Simulation summary

## gallium(III) selenide (R-3c, no. 167)
r²SCAN results
Fermi-level density of states: 0.010 states/eV per atom

## NiAs-type PtSn (P63/mmc)
optB88-vdW results
Fermi-level density of states: 0.391 states/eV per atom
mean Fermi speed: 9.304 10⁵ m/s

## Ta2MoCd (Fm-3m)
r²SCAN results
remark: doubtful
Fermi-level density of states: 0.120 states/eV per atom

## iridium diselenide (P-3m1, no. 164), biaxially strained by +1.2% in the (0001) plane
LDA results
Fermi-level density of states: 0.612 states/eV per atom
mean Fermi speed: 4.331 10⁵ m/s
strain-induced change in total energy: 3.592 meV per atom
average in-plane stress (tensile positive): 2.615 GPa